Within DFT (LDA), tetragonal CaTiO3 (I4/mcm) is found to have an energy of formation of -3.58 eV/atom. Measurements on CaTiO3 (Pnma) find a formation enthalpy of -397.4 kcal/mol. Pt1 S2 Se2 V1 (P2/m) was studied in PET-OMat-S (machine-learned potential) (remark: doubtful: it includes the strain energy of another functional's geometry), where its energy of formation equals -0.46 eV/atom. In1 La1 O4 Sr1 (I4mm) was studied in PW91 (remark: doubtful: it includes the strain energy of another functional's geometry), where its energy of formation equals -2.51 eV/atom. Within PET-OMAD-S (machine-learned potential), Ge3 Si2 Sn1 (P3m1) is found to have an energy of formation of 0.07 eV/atom. Within DFT (r2SCAN), Ge1 Mg4 O8 Sn1 (P2/m) is found to have an energy of formation of -2.52 eV/atom. Within DFT-PBE, SrZrGa2Pb2 (Amm2) is found to have an energy of formation of -0.24 eV/atom. Ca1 Pb3 S2 Se2 (P4/mmm) was studied in PET-MAD-S 1.6 (machine-learned potential), where its energy of formation equals -1.10 eV/atom. Within PET-OMat-S+D3(BJ) (machine-learned potential), a 2D slab of Bi4 Ge1 Se8 Sn1 is found to have an energy of formation of -0.32 eV/atom. Pt4Pd (R-3m) was studied in PET-MAD-S 1.6 (machine-learned potential), where its energy of formation equals -0.02 eV/atom. Al1 B5 Sb6 (Amm2) was studied in PBE+D3(BJ), where its energy of formation equals 0.92 eV/atom. Within DFT-PBEsol, TiO2 (P3121) (remark: doubtful: it includes the strain energy of another functional's geometry) is found to have an energy of formation of -3.01 eV/atom. Experimentally, TiO2 (phase not stated) has a formation enthalpy of -944 kJ/mol (298 K). C2 Cu3 Ru3 Sc2 (P-4m2) was studied in DFT-PBE, where its energy of formation equals -0.08 eV/atom. Within TPSS, K1 N1 Sr1 (P4_2/mmc) (remark: doubtful: it includes the strain energy of another functional's geometry) is found to have an energy of formation of 0.33 eV/atom. Within rev-vdW-DF2, Al1 B2 Ga3 N6 (Cm) is found to have an energy of formation of -0.57 eV/atom. O6 Sn1 Sr2 Ti1 (Fm-3m) was studied in RPBE (remark: doubtful: it includes the strain energy of another functional's geometry), where its energy of formation equals -2.50 eV/atom. Within WC, Bi1 F6 Hg1 K2 (Fm-3m) (remark: doubtful: it includes the strain energy of another functional's geometry) is found to have an energy of formation of -2.12 eV/atom. B2 NiMn (Pm-3m) was studied in DFT (r2SCAN), where its energy of formation equals -0.31 eV/atom. ordered W0.5Mo0.5O3 (P4/mmm) was studied in SCAN (remark: doubtful: it includes the strain energy of another functional's geometry), where its energy of formation equals -2.12 eV/atom. Within MACE-MPA-0 (machine-learned potential), Pb3 S1 Se1 Te1 (P3m1) is found to have an energy of formation of -0.51 eV/atom. Cd3PAs (P-6m2) was studied in PET-OMAD-S (machine-learned potential), where its energy of formation equals 0.03 eV/atom. Ni3Cu3In2 (R-3m) was studied in DFT (LDA) (remark: doubtful: it includes the strain energy of another functional's geometry), where its energy of formation equals 0.02 eV/atom. GaBSb2 (R3m) was studied in revTPSS (remark: doubtful: it includes the strain energy of another functional's geometry), where its energy of formation equals 0.32 eV/atom. Within PET-OMat-S (machine-learned potential), Hf1 N8 Si5 (Pm) is found to have an energy of formation of -1.11 eV/atom. Within SevenNet-0 (machine-learned potential), C1 Mg2 Na2 O1 (R3m) is found to have an energy of formation of -0.25 eV/atom.